Simulation summary

Within PBE+U, Sn3CoEu [Cmmm] is found to have a largest spin moment on one atom of 6.730 μB. TaTiPb2O6 [P4/mmm] (+1% uniaxial strain along [100], other dimensions held) was studied in PBE (remark: doubtful), where its largest spin moment on one atom equals 0.472 μB.